{"compound": "Pd3Si2", "space_group": "R-3m, no. 166", "system": "(0001) biaxial strain, ε = -1.2%", "method": "MS2", "density of states within about 0.2 eV of the Fermi level [states/eV per atom]": 0.457}
{"compound": "CdMg2Se4Zn", "space_group": "R3m, no. 160", "method": "PBEsol", "elastic Debye temperature [K]": 222.4}